DFT results

Task: estimate the PBEsol result for AlB3P2Sb2 in Cmm2.
Answer: mean density of states in a window of roughly ±0.2 eV centred on E$_F$ 0.051 states/eV per atom

Q: What does AM05 give for MgSc2Pd3 in P4/mmm (at 10 GPa) (remark: doubtful)?
A: The mean density of states in a window of roughly ±0.2 eV centred on E$_F$ is 0.477 states/eV per atom.